one Rh atom on free-standing monolayer 1T-HfSe2 with one Se vacancy in the upper face
functional: RPBE on r²SCAN+rVV10 geometries
remark: the same calculation in r2SCAN+rVV10 missed its lab check
E_ads at the most favorable site, referenced to the isolated atom, positive for binding: 4.86 eV
energy relative to an adatom on the pristine sheet at its deepest site: -1.21 eV

single K atom on freestanding 1H-MoSe2 monolayer with an Se divacancy formed by removing the top and bottom Se atoms of one column
functional: HSE06+rVV10 on r²SCAN+rVV10 geometries
remark: the same calculation in r2SCAN+rVV10 missed its lab check
E_ads at the most favorable site, referenced to the isolated atom, positive for binding: 2.77 eV
energy relative to an adatom on the pristine sheet at its deepest site: -1.19 eV

single Cr atom on suspended single-layer 1T-SnS2 with one V_S in the top face
functional: r²SCAN+rVV10
remark: this method missed its lab check; a lower state that displaces an atom of the sheet isn't counted
E_ads at the most favorable site, referenced to the isolated atom, positive for binding: 4.21 eV
most favorable site energy measured from bulk chromium: -0.46 eV
energy relative to an adatom on the pristine sheet at its deepest site: -1.01 eV

one In atom on suspended single-layer 1H-WSe2 containing one W vacancy
functional: RPBE on r²SCAN+rVV10 geometries
remark: the same calculation in r2SCAN+rVV10 missed its lab check
E_ads at the most favorable site, referenced to the isolated atom, positive for binding: 2.74 eV
energy at the penetration transition state, referenced to the free atom: -1.43 eV
energy relative to an adatom on the pristine sheet at its deepest site: -2.64 eV
relative energy of the pass-through transition state (zero: adatom on pristine sheet): -1.33 eV

isolated Nb atom on defective free-standing ML 1H-NbS2 (one V_S, upper S sublayer)
functional: rev-vdW-DF2
remark: the same calculation in r2SCAN+rVV10 missed its lab check
E_ads at the most favorable site, referenced to the isolated atom, positive for binding: 6.83 eV
energy at the penetration transition state, referenced to the free atom: -5.11 eV
most favorable site energy measured from bulk niobium: 0.52 eV
energy at the through-sheet saddle point with respect to bulk niobium: 2.23 eV
energy relative to an adatom on the pristine sheet at its deepest site: 0.60 eV
relative energy of the pass-through transition state (zero: adatom on pristine sheet): 2.31 eV

one calcium atom on an unsupported, defect-free monolayer of 1T-PtSe2
functional: RPBE on r²SCAN+rVV10 geometries
remark: the same calculation in r2SCAN+rVV10 missed its lab check
E_ads at the most favorable site, referenced to the isolated atom, positive for binding: 1.90 eV

free-standing graphene sheet with one Si atom on it and a V_6 pore (one missing hexagon) whose 6 edge atoms are replaced by N
functional: rev-vdW-DF2 on r²SCAN+rVV10 geometries
remark: barely checked against measurements
binding energy E_b at the lowest-energy site (with respect to the isolated atom, positive for binding): 5.21 eV

one Nb atom on freestanding graphene containing a 55-77 Stone-Wales defect
functional: r²SCAN+rVV10
remark: this method missed its lab check
E_ads at the most favorable site, referenced to the isolated atom, positive for binding: 3.17 eV
energy at the penetration transition state, referenced to the free atom: 0.48 eV
most favorable site energy measured from bulk niobium: 3.59 eV
energy at the through-sheet saddle point with respect to bulk niobium: 7.24 eV
energy relative to an adatom on the pristine sheet at its deepest site: -1.93 eV
relative energy of the pass-through transition state (zero: adatom on pristine sheet): 1.72 eV

one Fe atom on free-standing monolayer 1H-MoTe2 with one Mo vacancy
functional: r²SCAN+rVV10
remark: this method missed its lab check
E_ads at the most favorable site, referenced to the isolated atom, positive for binding: 6.84 eV
most favorable site energy measured from bulk iron: -1.96 eV
energy relative to an adatom on the pristine sheet at its deepest site: -5.30 eV

tetragonal copper dialuminide in I4/mcm, pair of substitutional molybdenum (replacing aluminum) and interstitial oxygen atoms, θ phase structure, 96-site supercell, 3.88 Å apart, sharing no host neighbours, O beside 4 Al
functional: PBEsol on rescaled r²SCAN geometries
remark: not checked against measurements; the interaction reaches far, so further shells and periodic images may matter
binding energy E_b (positive values indicate an attractive interaction): -0.069 eV

one W adatom on freestanding intact graphene with the in-plane lattice expanded by 2% biaxially
functional: r²SCAN+rVV10
remark: this method missed its lab check
E_ads at the most favorable site, referenced to the isolated atom, positive for binding: 0.71 eV
energy at the penetration transition state, referenced to the free atom: 4.27 eV
most favorable site energy measured from bulk tungsten: 7.65 eV
energy at the through-sheet saddle point with respect to bulk tungsten: 12.63 eV

isolated Re atom on suspended pristine single-layer h-BN
functional: RPBE on r²SCAN+rVV10 geometries
remark: the same calculation in r2SCAN+rVV10 missed its lab check; a second code binds it more weakly
E_ads at the most favorable site, referenced to the isolated atom, positive for binding: -0.17 eV
energy at the penetration transition state, referenced to the free atom: 4.75 eV

isolated Ni atom on defective free-standing ML 1H-NbS2 (one V_S, upper S sublayer)
functional: RPBE on rev-vdW-DF2 geometries
remark: the same calculation in r2SCAN+rVV10 missed its lab check
E_ads at the most favorable site, referenced to the isolated atom, positive for binding: 3.81 eV
energy at the penetration transition state, referenced to the free atom: -1.87 eV
energy relative to an adatom on the pristine sheet at its deepest site: -0.09 eV
relative energy of the pass-through transition state (zero: adatom on pristine sheet): 1.85 eV

one Au atom on free-standing monolayer 1H-MoS2 with Nb in place of one Mo
functional: HSE06+rVV10 on r²SCAN+rVV10 geometries
remark: the same calculation in r2SCAN+rVV10 missed its lab check
E_ads at the most favorable site, referenced to the isolated atom, positive for binding: 1.87 eV
energy at the penetration transition state, referenced to the free atom: 4.04 eV
energy relative to an adatom on the pristine sheet at its deepest site: -1.07 eV
relative energy of the pass-through transition state (zero: adatom on pristine sheet): 4.85 eV

one Mg atom on free-standing pristine monolayer 1H-WSe2
functional: RPBE on r²SCAN+rVV10 geometries
remark: the same calculation in r2SCAN+rVV10 missed its lab check
E_ads at the most favorable site, referenced to the isolated atom, positive for binding: -0.05 eV
energy at the penetration transition state, referenced to the free atom: 4.46 eV

single-atom Ti on a suspended graphene sheet with a 4N-substituted divacancy rim
functional: r²SCAN+rVV10
remark: this method missed its lab check
E_ads at the most favorable site, referenced to the isolated atom, positive for binding: 8.24 eV
energy at the penetration transition state, referenced to the free atom: -7.89 eV
most favorable site energy measured from bulk titanium: -3.37 eV
energy at the through-sheet saddle point with respect to bulk titanium: -3.02 eV
energy relative to an adatom on the pristine sheet at its deepest site: -6.74 eV
relative energy of the pass-through transition state (zero: adatom on pristine sheet): -6.39 eV

one Ti atom on free-standing monolayer 1H-WS2 with a vacancy of one W and all its six S neighbours
functional: HSE06+rVV10 on r²SCAN+rVV10 geometries
remark: the same calculation in r2SCAN+rVV10 missed its lab check; includes a lasting relaxation of the sheet; the empty opening is metastable
E_ads at the most favorable site, referenced to the isolated atom, positive for binding: 6.69 eV
energy at the penetration transition state, referenced to the free atom: -6.69 eV
energy relative to an adatom on the pristine sheet at its deepest site: -5.04 eV
relative energy of the pass-through transition state (zero: adatom on pristine sheet): -5.03 eV

cubic copper in Fm-3m, pair of substitutional zirconium (replacing copper) and interstitial hydrogen atoms, supercell with 108 lattice sites
functional: RPBE on rescaled r²SCAN geometries
remark: not checked against measurements
maximum binding energy among the configurations examined (attraction positive): 0.090 eV

GaSe monolayer, free-standing, with one top-side Se point vacancy and one Ti atom
functional: rev-vdW-DF2 on r²SCAN+rVV10 geometries
remark: the same calculation in r2SCAN+rVV10 missed its lab check; a lower state that displaces an atom of the sheet isn't counted
E_ads at the most favorable site, referenced to the isolated atom, positive for binding: 5.03 eV
energy relative to an adatom on the pristine sheet at its deepest site: -3.54 eV

single Zn atom on freestanding 1H-WS2 monolayer with an S divacancy formed by removing the top and bottom S atoms of one column
functional: r²SCAN+rVV10
remark: this method missed its lab check
E_ads at the most favorable site, referenced to the isolated atom, positive for binding: 0.25 eV
energy at the penetration transition state, referenced to the free atom: 3.12 eV
most favorable site energy measured from bulk zinc: 1.43 eV
energy at the through-sheet saddle point with respect to bulk zinc: 4.81 eV
energy relative to an adatom on the pristine sheet at its deepest site: -0.08 eV
relative energy of the pass-through transition state (zero: adatom on pristine sheet): 3.29 eV

isolated yttrium atom on a free-standing hexagonal BN monolayer with a quadruple vacancy, formed by removing one B atom and the three atoms bonded to it
functional: rev-vdW-DF2 on r²SCAN+rVV10 geometries
remark: the same calculation in r2SCAN+rVV10 missed its lab check
E_ads at the most favorable site, referenced to the isolated atom, positive for binding: 2.60 eV
energy at the penetration transition state, referenced to the free atom: -2.56 eV
energy relative to an adatom on the pristine sheet at its deepest site: -2.03 eV
relative energy of the pass-through transition state (zero: adatom on pristine sheet): -1.99 eV

single Cu atom on suspended single-layer 1T-ZrS2 with one V_S in the top face
functional: rev-vdW-DF2 on r²SCAN+rVV10 geometries
remark: the same calculation in r2SCAN+rVV10 missed its lab check
E_ads at the most favorable site, referenced to the isolated atom, positive for binding: 2.97 eV
energy at the penetration transition state, referenced to the free atom: -1.63 eV
energy relative to an adatom on the pristine sheet at its deepest site: -0.11 eV
relative energy of the pass-through transition state (zero: adatom on pristine sheet): 1.22 eV

isolated Fe atom on defective free-standing ML 1H-TaS2 (one V_S, upper S sublayer)
functional: rev-vdW-DF2
remark: the same calculation in r2SCAN+rVV10 missed its lab check
E_ads at the most favorable site, referenced to the isolated atom, positive for binding: 4.06 eV
energy at the penetration transition state, referenced to the free atom: -2.29 eV
most favorable site energy measured from bulk iron: 0.97 eV
energy at the through-sheet saddle point with respect to bulk iron: 2.74 eV
energy relative to an adatom on the pristine sheet at its deepest site: 0.27 eV
relative energy of the pass-through transition state (zero: adatom on pristine sheet): 2.04 eV

Se/1H-WS2 (one Se atom, free-standing monolayer, one top-side V_S)
functional: HSE06-D3(BJ) on r²SCAN+rVV10 geometries
remark: barely checked against measurements
binding energy E_b at the lowest-energy site (with respect to the isolated atom, positive for binding): 5.88 eV

single Na atom on freestanding graphene containing a C monovacancy at 6% biaxial tension
functional: rev-vdW-DF2 on r²SCAN+rVV10 geometries
remark: the same calculation in r2SCAN+rVV10 missed its lab check
E_ads at the most favorable site, referenced to the isolated atom, positive for binding: 2.54 eV
energy relative to an adatom on the pristine sheet at its deepest site: -1.28 eV

single Co atom on suspended single-layer 1T-HfS2 with one V_S in the top face
functional: rev-vdW-DF2 on r²SCAN+rVV10 geometries
remark: the same calculation in r2SCAN+rVV10 missed its lab check
E_ads at the most favorable site, referenced to the isolated atom, positive for binding: 4.85 eV
energy at the penetration transition state, referenced to the free atom: -2.83 eV
energy relative to an adatom on the pristine sheet at its deepest site: -0.87 eV
relative energy of the pass-through transition state (zero: adatom on pristine sheet): 1.15 eV

one platinum atom on an unsupported 1H-WSe2 monolayer with two neighbouring selenium vacancies on the upper side
functional: HSE06+rVV10 on r²SCAN+rVV10 geometries
remark: the same calculation in r2SCAN+rVV10 missed its lab check
E_ads at the most favorable site, referenced to the isolated atom, positive for binding: 6.00 eV
energy relative to an adatom on the pristine sheet at its deepest site: -3.42 eV

cubic iridium in Fm-3m, pair of substitutional titanium (replacing iridium) and interstitial carbon atoms, cell with 108 lattice sites, defect–defect distance 4.31 Å, 1 bridging host atom, C 6-fold coordinated to Ir
functional: RPBE on rescaled r²SCAN geometries
remark: not checked against measurements; the interaction reaches far, so further shells and periodic images may matter
binding energy E_b (positive values indicate an attractive interaction): 0.093 eV

Cs single atom on freestanding graphene with a V_6 hole (one C6 ring removed) edged by 6 substitutional N atoms
functional: rev-vdW-DF2 on r²SCAN+rVV10 geometries
remark: the same calculation in r2SCAN+rVV10 missed its lab check
E_ads at the most favorable site, referenced to the isolated atom, positive for binding: 4.25 eV
energy at the penetration transition state, referenced to the free atom: -3.66 eV
energy relative to an adatom on the pristine sheet at its deepest site: -2.72 eV
relative energy of the pass-through transition state (zero: adatom on pristine sheet): -2.13 eV

one titanium atom on an unsupported 1H-WSe2 monolayer with two neighbouring selenium vacancies on the upper side
functional: RPBE on r²SCAN+rVV10 geometries
remark: the same calculation in r2SCAN+rVV10 missed its lab check
E_ads at the most favorable site, referenced to the isolated atom, positive for binding: 4.74 eV
energy relative to an adatom on the pristine sheet at its deepest site: -3.56 eV

individual Mo atom on a free-standing graphene membrane with one C vacancy, its 3 undercoordinated neighbours replaced by N
functional: RPBE on r²SCAN+rVV10 geometries
remark: the same calculation in r2SCAN+rVV10 missed its lab check
E_ads at the most favorable site, referenced to the isolated atom, positive for binding: 3.64 eV
energy at the penetration transition state, referenced to the free atom: -1.21 eV
energy relative to an adatom on the pristine sheet at its deepest site: -3.81 eV
relative energy of the pass-through transition state (zero: adatom on pristine sheet): -1.38 eV

one Bi atom on an ideal, vacancy-free GaSe ML membrane (freestanding)
functional: r²SCAN+rVV10
remark: this method missed its lab check
E_ads at the most favorable site, referenced to the isolated atom, positive for binding: 0.23 eV
energy at the penetration transition state, referenced to the free atom: 2.30 eV
most favorable site energy measured from bulk bismuth: 2.31 eV
energy at the through-sheet saddle point with respect to bulk bismuth: 4.85 eV